With r2SCAN+rVV10, we obtain for a surface O atom (bonded to H and Si, and to Al of the adsorbate; 0.1 Å below the adsorbate-free surface's top heavy atom) beside the adsorbed product of the step O-AlEt2* → O-AlHEt* + CH2=CH2 (earlier: AlEt3 monomer binds at O-H and loses Et as C2H6) on α-cristobalite SiO2(101) with 4.9 Q³ silanols/nm² (surface coverage 0.61 nm⁻²) (remark: the product may have lower forms) an O-H bond distance of 0.97 Å, an O-Si bond distance of 1.69 Å and a surface–adsorbate O–Al bond length of 1.99 Å.

Calculations on a surface O atom (bonded to H and Hf, and to Si of the adsorbate; donating an H bond to Br; 0.1 Å above the adsorbate-free surface's top heavy atom) beside reacted SiBr4 (split into Br3Si (on Hf and O) and Br (on Hf)) on hydroxylated monoclinic HfO2(-111) surface (2.3 terminal OH/nm², 2.3 bridging OH/nm²) (surface coverage 0.76 nm⁻²) with r2SCAN+rVV10 (remark: other products may be lower) yield an O-H bond distance of 0.99 Å, an O-Hf bond distance of 2.17 Å, a surface–adsorbate O–Si bond length of 1.69 Å and a H···Br hydrogen-bond length (as donor) of 2.22 Å.

Calculations on a surface O atom (bonded to H and Zn, and to Ga of the adsorbate; 0.6 Å above the adsorbate-free surface's top heavy atom) beside the adsorbed product of the step O-Ga(NMe2)2* + H2O → O-Ga(NMe2)(OH)* + HNMe2 (earlier: Ga(NMe2)3 monomer binds at O-H and loses NMe2 as HNMe2) on hydroxylated (0001) surface of wurtzite ZnO with 5.6 bridging OH groups per nm² (surface coverage 0.92 nm⁻²) with r2SCAN+rVV10 (remark: the slab has an unscreened polarization field; the product may have lower forms) yield an O-H bond distance of 0.96 Å, an O-Zn bond distance of 1.98 Å and a surface–adsorbate O–Ga bond length of 1.92 Å.

With r2SCAN+rVV10, we obtain for a surface O atom (bonded to H and 2 Zn, and to Pt of the adsorbate; donating an H bond to O; 0.1 Å below the adsorbate-free surface's top heavy atom) beside intact adsorbed Pt(MeCp)Me3 on a-InGaZnO4 functionalized with OH at 6.9 groups/nm² (surface coverage 0.86 nm⁻²) (remark: one small patch, and a learned potential made the glass; the surface is metastable, as it has a lower form; partly dissociated, with a bond stretched by over 18%; a bond of the surface opens) an O-H bond distance of 0.99 Å, a shortest O–Zn bond of 1.97 Å, a maximum bond distance r_max(O–Zn) of 2.02 Å, a surface–adsorbate O–Pt bond length of 2.24 Å and a H···O hydrogen-bond length (as donor) of 1.85 Å.